AlInN2 (11-20) (R-3m), 9.2 Å film by r²SCAN+D4 => valence band maximum below the vacuum level 4.61 eV
NaH (Fm-3m), (110) surface, 11.9 Å film by r²SCAN+D3(BJ) => valence band maximum below the vacuum level 4.30 eV
Bi2Sb2SeTe5, neutral missing Te atom (V_Te) (next to 2 Bi and 1 Sb) in a sheet, 20-atom cell by WC (remark: doubtful) => valence band maximum below the vacuum level 4.76 eV
CdMgS2 (11-20) (P3m1), 6.1 Å film by DFT (PBE) => valence band maximum below the vacuum level 6.27 eV
CuI (P3m1), nanosheet, 2 layers by hybrid DFT (HSE06) => valence band maximum below the vacuum level 5.57 eV [measured: CuI (F-43m): ionisation energy 5.2 eV]
1T-HfS2 (P-3m1), sheet, 1 layer by DFT (r2SCAN) => valence band maximum below the vacuum level 6.66 eV
MoSe2, nanosheet by WC => valence band maximum below the vacuum level 5.43 eV
Sb4Se3Te3, S replacing Se (S_Se) (6-fold site) in a sheet, 1 in 6 by PBE0@PBE => valence band maximum below the vacuum level 5.68 eV